DFT results

Crystal, Symmetry, Method, Result
BaCaMnS₃, Cmcm, r2SCAN+rVV10, magnetization M 0.00 μB/atom
Rb₃Pa₂UN₆, C2/m, HSE06, calculated electronic band gap 2.77 eV